First-principles data

compound & symmetry & case & theory & HSE06 adsorption energy of OH [eV] \\
\hline
Pb₅O₈(100) surface & C2/m, monoclinic & slab: large & the study of adsorption in HSE06 (starting from r2SCAN's structures) & 2.35 \\